Simulation summary

Calculations on the reaction O-H* + Ru(chd)(CO)3 → O-Ru(CO)3(chd·H)* (Ru(chd)(CO)3 = tricarbonyl(1,3-cyclohexadiene)ruthenium) at a full inhibitor layer of trimethoxy(propyl)silane (bound by Si(nPr)(OMe)3 + H* → SiC5H13O2* + CH4O; 2.8 per nm²) on a-SiO2 (4.1 OH/nm²) (1.45 nm² supercell) with ωB97M-V//r2SCAN+rVV10 (remark: not checked against measurements; from a constrained structure, not a true saddle; one patch of a glass that a learned potential made; the slab has a lower form) yield an ETS − E(separated reactants) of 5.13 eV, an activation barrier from the adsorbed state of 5.79 eV and an inhibitor-induced shift in transition-state energy (inhibited minus uninhibited surface, each at its best site) of 5.24 eV.
Calculations on the gas-phase reaction HfCpCl3 + SiH(OSiH3)3 → Hf(Si(OSiH3)3)CpCl2 + HCl (second reactant: a molecular model of a hydride; surface modeled: silica) with PBE0-D3(BJ)//ωB97X-D3(BJ) (remark: not checked against measurements; another of the model's groups binds in the highest saddle, which may lie too low) yield a Δ‡H at 298 K (singlet PES, referenced to separated reactants) of 183.9 kJ mol⁻¹.
With detailed balance with unit sticking on optB88-vdW//rev-vdW-DF2, we obtain for CH2CCH2 adsorbed on Mo(321) (remark: the same calculation in rev-vdW-DF2 missed its lab check on binding energies) a lg(k_des/s⁻¹) at T = 200 °C of -12.4, a lg(k_des/s⁻¹) at T = 300 °C of -7.1 and a lg(k_des/s⁻¹) at T = 400 °C of -3.5.
With r2SCAN-D4//ωB97X-D3(BJ), we obtain for gaseous Mo(CO)(N2) (name: carbonyl(dinitrogen)molybdenum) (remark: the singlet is spin-contaminated, so the true gap may differ much; a ground state's spin is unsure) a singlet–quintet electronic energy gap, E(singlet) − E(quintet) of 0.37 eV.